Computed values

Formula, Space group, Case, Theory, Surface energy per unit area [J/m2]
Sn2Ni2TiSc (01-12) surface, #160, no spin, DFT (r2SCAN), 1.63